r²SCAN run on FeNiRhCu [#216] finished: Fe 3d projected DOS at the Fermi level (states/eV per Fe atom) = 0.21, Ni 3d projected DOS at the Fermi level (states/eV per Ni atom) = 0.35, Rh 4d projected DOS at the Fermi level (states/eV per Rh atom) = 0.34, Cu 3d projected DOS at the Fermi level (states/eV per Cu atom) = 0.17
r²SCAN run on Er2Mg [I4/mmm] finished: Er 5d projected DOS at the Fermi level (states/eV per Er atom) = 0.75
r²SCAN run on YCoNiGa2 [#119] finished: Y 4d projected DOS at the Fermi level (states/eV per Y atom) = 0.62, Co 3d projected DOS at the Fermi level (states/eV per Co atom) = 0.74, Ni 3d projected DOS at the Fermi level (states/eV per Ni atom) = 0.47, Ga 4s projected DOS at the Fermi level (states/eV per Ga atom) = 0.037, Ga 4p projected DOS at the Fermi level (states/eV per Ga atom) = 0.34
r²SCAN run on RuZn3 [#139] finished: Ru 4d projected DOS at the Fermi level (states/eV per Ru atom) = 0.55, Zn 3d projected DOS at the Fermi level (states/eV per Zn atom) = 0.012
r²SCAN run on Pd12PtAu3 [#123] finished: Pd 4d projected DOS at the Fermi level (states/eV per Pd atom) = 1.21, Pt 5d projected DOS at the Fermi level (states/eV per Pt atom) = 1.36, Au 5d projected DOS at the Fermi level (states/eV per Au atom) = 0.24
r²SCAN run on Ti8C3As2N3 [P-3m1] finished: Ti 3d projected DOS at the Fermi level (states/eV per Ti atom) = 0.58, C 2p projected DOS at the Fermi level (states/eV per C atom) = 0.063, As 4s projected DOS at the Fermi level (states/eV per As atom) = 0.015, As 4p projected DOS at the Fermi level (states/eV per As atom) = 0.25, N 2p projected DOS at the Fermi level (states/eV per N atom) = 0.086
r²SCAN run on YCu3Ga2 [#65] finished: Y 4d projected DOS at the Fermi level (states/eV per Y atom) = 0.64, Cu 3d projected DOS at the Fermi level (states/eV per Cu atom) = 0.099, Ga 4s projected DOS at the Fermi level (states/eV per Ga atom) = 0.029, Ga 4p projected DOS at the Fermi level (states/eV per Ga atom) = 0.35
r2SCAN+U+rVV10 run on Cs3Cu2MnCl8 [#11] finished: Cu 3d projected DOS at the Fermi level (states/eV per Cu atom) = 1.31, Mn 3d projected DOS at the Fermi level (states/eV per Mn atom) = 0.13, Cl 3p projected DOS at the Fermi level (states/eV per Cl atom) = 0.18
r²SCAN run on Ca3Pd4Sb4 [#71] finished: Ca 3d projected DOS at the Fermi level (states/eV per Ca atom) = 0.23, Pd 4d projected DOS at the Fermi level (states/eV per Pd atom) = 0.31, Sb 5s projected DOS at the Fermi level (states/eV per Sb atom) = 0.022, Sb 5p projected DOS at the Fermi level (states/eV per Sb atom) = 0.44
r2SCAN+rVV10 run on Cs3Pa3ZrTe8 [#166] finished: Pa 6d projected DOS at the Fermi level (states/eV per Pa atom) = 0.57, Pa 5f projected DOS at the Fermi level (states/eV per Pa atom) = 1.39, Zr 4d projected DOS at the Fermi level (states/eV per Zr atom) = 1.12, Te 5s projected DOS at the Fermi level (states/eV per Te atom) = 0.004, Te 5p projected DOS at the Fermi level (states/eV per Te atom) = 0.051
r²SCAN run on MnPt2Cu [#139] finished: Mn 3d projected DOS at the Fermi level (states/eV per Mn atom) = 0.26, Pt 5d projected DOS at the Fermi level (states/eV per Pt atom) = 0.31, Cu 3d projected DOS at the Fermi level (states/eV per Cu atom) = 0.15
r²SCAN run on Sc4IrCu3 [R-3m] finished: Sc 3d projected DOS at the Fermi level (states/eV per Sc atom) = 0.80, Ir 5d projected DOS at the Fermi level (states/eV per Ir atom) = 0.23, Cu 3d projected DOS at the Fermi level (states/eV per Cu atom) = 0.14
r²SCAN run on Mn3Co4As [#139] finished: Mn 3d projected DOS at the Fermi level (states/eV per Mn atom) = 0.39, Co 3d projected DOS at the Fermi level (states/eV per Co atom) = 0.37, As 4s projected DOS at the Fermi level (states/eV per As atom) = 0.045, As 4p projected DOS at the Fermi level (states/eV per As atom) = 0.10
r²SCAN run on Pt5Ag4 [#139] finished: Pt 5d projected DOS at the Fermi level (states/eV per Pt atom) = 0.56, Ag 4d projected DOS at the Fermi level (states/eV per Ag atom) = 0.071
r²SCAN run on Sc4CuGaAl2 [R-3m] finished: Sc 3d projected DOS at the Fermi level (states/eV per Sc atom) = 1.01, Cu 3d projected DOS at the Fermi level (states/eV per Cu atom) = 0.33, Ga 4s projected DOS at the Fermi level (states/eV per Ga atom) = 0.023, Ga 4p projected DOS at the Fermi level (states/eV per Ga atom) = 0.28, Al 3p projected DOS at the Fermi level (states/eV per Al atom) = 0.24
r2SCAN+rVV10 run on Sr2GaBiP [P21/m] finished: Sr 4d projected DOS at the Fermi level (states/eV per Sr atom) = 0.35, Ga 4s projected DOS at the Fermi level (states/eV per Ga atom) = 0.12, Ga 4p projected DOS at the Fermi level (states/eV per Ga atom) = 0.49, Bi 6s projected DOS at the Fermi level (states/eV per Bi atom) = 0.034, Bi 6p projected DOS at the Fermi level (states/eV per Bi atom) = 0.35, P 3p projected DOS at the Fermi level (states/eV per P atom) = 0.22
r²SCAN run on Mg5Ag2Ga5 [#12] finished: Ag 4d projected DOS at the Fermi level (states/eV per Ag atom) = 0.056, Ga 4s projected DOS at the Fermi level (states/eV per Ga atom) = 0.077, Ga 4p projected DOS at the Fermi level (states/eV per Ga atom) = 0.45
r²SCAN run on YAg2SnS4 [#119] finished: Ag 4d projected DOS at the Fermi level (states/eV per Ag atom) = 0.16, Y 4d projected DOS at the Fermi level (states/eV per Y atom) = 0.095, Sn 5s projected DOS at the Fermi level (states/eV per Sn atom) = 0.30, Sn 5p projected DOS at the Fermi level (states/eV per Sn atom) = 0.11, S 3p projected DOS at the Fermi level (states/eV per S atom) = 0.26
r²SCAN run on Zr3TiSb2 [Immm] finished: Zr 4d projected DOS at the Fermi level (states/eV per Zr atom) = 0.50, Ti 3d projected DOS at the Fermi level (states/eV per Ti atom) = 0.38, Sb 5s projected DOS at the Fermi level (states/eV per Sb atom) = 0.005, Sb 5p projected DOS at the Fermi level (states/eV per Sb atom) = 0.054
r²SCAN run on Ti4In5Al2 [P2/m] finished: Ti 3d projected DOS at the Fermi level (states/eV per Ti atom) = 0.95, In 5s projected DOS at the Fermi level (states/eV per In atom) = 0.013, In 5p projected DOS at the Fermi level (states/eV per In atom) = 0.10, Al 3p projected DOS at the Fermi level (states/eV per Al atom) = 0.070
r²SCAN run on ScHf5Fe6 [#71] finished: Sc 3d projected DOS at the Fermi level (states/eV per Sc atom) = 0.059, Hf 5d projected DOS at the Fermi level (states/eV per Hf atom) = 0.081, Fe 3d projected DOS at the Fermi level (states/eV per Fe atom) = 0.17
r2SCAN+rVV10 run on FeTaSe3 [#11] finished: Fe 3d projected DOS at the Fermi level (states/eV per Fe atom) = 0.14, Ta 5d projected DOS at the Fermi level (states/eV per Ta atom) = 0.13, Se 4p projected DOS at the Fermi level (states/eV per Se atom) = 0.066
r²SCAN run on Ca2Pd4As3P [#115] finished: Ca 3d projected DOS at the Fermi level (states/eV per Ca atom) = 0.26, Pd 4d projected DOS at the Fermi level (states/eV per Pd atom) = 0.33, As 4s projected DOS at the Fermi level (states/eV per As atom) = 0.039, As 4p projected DOS at the Fermi level (states/eV per As atom) = 0.50, P 3p projected DOS at the Fermi level (states/eV per P atom) = 0.30
r²SCAN run on La3Au8Ge3 [#12] finished: La 5d projected DOS at the Fermi level (states/eV per La atom) = 0.57, La 4f projected DOS at the Fermi level (states/eV per La atom) = 0.095, Au 5d projected DOS at the Fermi level (states/eV per Au atom) = 0.089, Ge 4s projected DOS at the Fermi level (states/eV per Ge atom) = 0.039, Ge 4p projected DOS at the Fermi level (states/eV per Ge atom) = 0.45
r²SCAN run on Cr2MnC [#63] finished: Cr 3d projected DOS at the Fermi level (states/eV per Cr atom) = 1.19, Mn 3d projected DOS at the Fermi level (states/eV per Mn atom) = 0.42, C 2p projected DOS at the Fermi level (states/eV per C atom) = 0.090
r²SCAN run on Ta2FeNi [#38] finished: Ta 5d projected DOS at the Fermi level (states/eV per Ta atom) = 0.31, Fe 3d projected DOS at the Fermi level (states/eV per Fe atom) = 0.24, Ni 3d projected DOS at the Fermi level (states/eV per Ni atom) = 0.25
r²SCAN run on W2Mn3Si [R-3m] finished: W 5d projected DOS at the Fermi level (states/eV per W atom) = 0.59, Mn 3d projected DOS at the Fermi level (states/eV per Mn atom) = 0.60, Si 3p projected DOS at the Fermi level (states/eV per Si atom) = 0.085
r²SCAN run on Mg5Au2 [#15] finished: Au 5d projected DOS at the Fermi level (states/eV per Au atom) = 0.029
r²SCAN run on VAgSb [P4/nmm] finished: V 3d projected DOS at the Fermi level (states/eV per V atom) = 0.67, Ag 4d projected DOS at the Fermi level (states/eV per Ag atom) = 0.038, Sb 5s projected DOS at the Fermi level (states/eV per Sb atom) = 0.055, Sb 5p projected DOS at the Fermi level (states/eV per Sb atom) = 0.30
r²SCAN run on Hf4CuAlN2 [#187] finished: Hf 5d projected DOS at the Fermi level (states/eV per Hf atom) = 0.55, Cu 3d projected DOS at the Fermi level (states/eV per Cu atom) = 0.12, Al 3p projected DOS at the Fermi level (states/eV per Al atom) = 0.11, N 2p projected DOS at the Fermi level (states/eV per N atom) = 0.083
r²SCAN run on Sc3AsTe [#11] finished: Sc 3d projected DOS at the Fermi level (states/eV per Sc atom) = 0.79, As 4s projected DOS at the Fermi level (states/eV per As atom) = 0.003, As 4p projected DOS at the Fermi level (states/eV per As atom) = 0.043, Te 5s projected DOS at the Fermi level (states/eV per Te atom) = 0.004, Te 5p projected DOS at the Fermi level (states/eV per Te atom) = 0.039
r²SCAN run on Ca3Ir2Ga3 [#62] finished: Ca 3d projected DOS at the Fermi level (states/eV per Ca atom) = 0.32, Ir 5d projected DOS at the Fermi level (states/eV per Ir atom) = 0.41, Ga 4s projected DOS at the Fermi level (states/eV per Ga atom) = 0.030, Ga 4p projected DOS at the Fermi level (states/eV per Ga atom) = 0.46